With BEEF-vdW, we obtain for PtPd6Ge4 (space group P3m1, #156) (on the lattice of Ni6PtGe4) an electronic density of states near the Fermi level (within about 0.4 eV) of 0.345 states/eV per atom.